DFT results

With harmonic transition-state theory on RPBE//rev-vdW-DF2, we obtain for the dissociation of adsorbed H2 into 2 H adatoms on Ru(0001) with CH2CHCHCH2 preadsorbed at 2.0 nm⁻² (supercell area of 1.02 nm²) a lg(k_rev/s⁻¹) at 300 °C, site-normalised, unit coverages of 7.9 and a log10 of the unblocked reaction probability per gas-surface encounter at 300 °C (no blocking by the layer) of -0.2.

Calculations on the reaction H2O* + O* → 2 OH* on Mo(110) precovered with 10.7 O per nm² (supercell area of 1.12 nm²) with harmonic transition-state theory on r2SCAN+rVV10//rev-vdW-DF2 (remark: the same calculation in rev-vdW-DF2 missed its lab check on clean surfaces' barriers; the layer has a lower arrangement that the search missed) yield a lg(k_rev/s⁻¹) at 300 °C, site-normalised, unit coverages of 5.2.